thermal ALD of Ni on Ni(111) from Ni(tmeda)Cl2, then O2, then H2, doses: 10 Pa for 2 s then 100 Pa for 10 s then 100 Pa for 10 s, with 5 s purges, tmeda: tetramethylethylenediamine by a mean-field microkinetic model on RPBE//rev-vdW-DF2 (worse than guessing on published processes) (remark: this model missed its lab check; the model has no sink for the precursor's carbon, so any that stays limits growth; the precursor may be bound too weakly, as this method favours another spin; no growth of Ni, with solid C favoured; that may be false, as this functional puts deposition too far uphill) -> net Ni loading per cycle at T = 200 °C 0.00 atoms/nm²